Computed values

## YCoAl<sub>2</sub> (Cmcm, orthorhombic), +0.5% [100] uniaxial strain
GGA-PBEsol results
volume: 17.2 Å³/atom

## Nb<sub>6</sub>CN<sub>5</sub> (P-6m2, hexagonal)
r²SCAN+SOC results
formation energy: -1.17 eV/atom